tetragonal MoWNb2 (110) surface [#123], t_film = 9.0 Å; DFT (r2SCAN); average distance from each atom to its closest neighbor 2.729 Å; film thickness t from the outermost nuclear positions 6.755 Å; min. internuclear distance 2.711 Å
Y2SSeH2 [P-3m1], (11-20) surface, 5.6 Å film; SG4; valence band maximum below the vacuum level 4.6 eV
HfMo2N3 [P6322], (10-10) surface, 8.7 Å film; rMS-RPBEl; average DOS within approximately ±0.2 eV of the Fermi level 0.459 states/eV per atom
BaZn2InSn [P4/nmm], (100) surface, 9.3 Å film; r²SCAN+SOC; surface energy 0.7 J/m^2
Ta3MnRu2 [P4/mmm], (110) surface, 8.6 Å film; r²SCAN+rVV10; average DOS within approximately ±0.2 eV of the Fermi level 0.685 states/eV per atom
orthorhombic TaBa2As3 [#63]; DFT (r2SCAN); average DOS within approximately ±0.4 eV of the Fermi level 0.244 states/eV per atom
B2 ZnSc, neutral Zn-on-Sc antisite defect, simulation box of 32 atoms; DFT (PBEsol); average DOS within approximately ±0.4 eV of the Fermi level 0.823 states/eV per atom
fct PtCo; PET-OMat-S (machine-learned potential); enthalpy of mixing ΔH_mix with respect to pure Fm-3m cobalt and Fm-3m platinum -102.4 meV/atom
Sc2Ni2Zn, (010) film, about 8 Å thick (on the ordered crystal's own axes); HISS; vacuum work function 3.3 eV
hexagonal Ga2Co3Ca [#191], Sr-on-Ca substitution, 1 out of 6; SOGGA; average DOS within approximately ±0.4 eV of the Fermi level 1.110 states/eV per atom; spin polarization around the Fermi energy -54.77 %; total magnetic moment per cell 13.36 μ_B; largest on-site spin moment 0.828 μ_B
CuAsO2, neutral O vacancy in a sheet, 32-atom cell, chemical potentials of the pure elements; MACE-MPA-0+D3(BJ) (machine-learned potential); formation energy E_f 3.2 eV
monoclinic Au2Ni4Si7 [#12]; DFT (r2SCAN); min. internuclear distance 2.252 Å